| compound | symmetry | system | method | remark | result |
|---|---|---|---|---|---|
| cubic beryllium zinc selenide BeZn3Se4 | No. 215 | - | AM05+U | - | volume 20.5 Å^3/atom |
| rhombohedral intermetallic LaRuCo2 | No. 160 | (11-20) face, 6.2 Å film | r2SCAN meta-GGA | - | average nearest-neighbor distance 2.444 Å; slab thickness between the outermost nuclei 4.569 Å; shortest nearest-neighbor distance 2.366 Å |
| tetragonal intermetallic TiPt6Ga | No. 123 | neutral antisite Ga on the Pt sublattice (next to 2 Ga, 8 Pt and 2 Ti), 32-atom cell | GGA-PBEsol | - | density of electronic states g(E) within roughly 0.4 eV on either side of the Fermi level 0.360 states/eV per atom |
| orthorhombic uranium tungsten boride UWB4 | No. 65 | Sr at the U position, 1 in 4 | GGA-PBEsol | doubtful | M_tot per cell 2.403 μ_B; highest spin moment of any atom 0.706 μ_B |
| FrLuS2 | R-3m | (11-20) surface, 7.9 Å film | HSE06 hybrid DFT | - | average nearest-neighbor distance 2.831 Å; slab thickness between the outermost nuclei 7.277 Å; shortest nearest-neighbor distance 2.531 Å |
| tetragonal ordered AlP0.2Sb0.8 | No. 82 | - | HSE06 hybrid DFT | - | calculated largest gap near E_F 1.830 eV; calculated occupied-unoccupied gap 1.830 eV |
| orthorhombic tantalum niobium tungsten phosphide Ta4NbWP6 | No. 44 | neutral P vacancy (next to 2 Nb, 3 Ta and 1 W), 36-atom cell | GGA-PBEsol | - | density of electronic states g(E) within roughly 0.4 eV on either side of the Fermi level 0.338 states/eV per atom |
| orthorhombic Zr3Hf3CN5 | No. 25 | neutral N vacancy (site 4 of 5), 24-atom cell, from the pure elements | PET-OMAD-S (machine-learned potential) | - | formation energy 3.44 eV |